| formula | case | functional | remark | NQCC C_Q for Ga-71 [MHz] | electric-field-gradient (EFG) asymmetry η |
|---|---|---|---|---|---|
| InGaZnO4 in a low-density amorphous state at 5.53 g/cm³ | Ga atom (neighbours O at 1.80, 1.81, 1.83 and 1.93 Å; nearest metal Ga at 2.85 Å; 1.8 Å from the defect) at an O vacancy (charge +2; the missing O was bonded to 2 Ga and 1 Zn; nearest metals Ga at 1.8 Å, Zn at 2.0 Å, Ga at 2.1 Å, Ga at 3.3 Å and Ga at 3.7 Å) | r2SCAN | such values missed their lab check; a learned potential made the glass | 23.2 | 0.56 |